Computed values

compound	system	theory	remark	¹⁷O quadrupole coupling C_Q (eQV_zz/h) [MHz]
InGaZnO4 in the amorphous phase	O atom (bonded to 2 In and 2 Zn; 3.48 Å from the defect) at interstitial H (charge +1; as a hydroxyl; nearest metals Zn at 2.3 Å, In at 2.5 Å, In at 2.6 Å, Ga at 2.8 Å and Zn at 3.0 Å)	HSE06 on r²SCAN geometries	such values missed their lab check; a learned potential made the glass	-3.67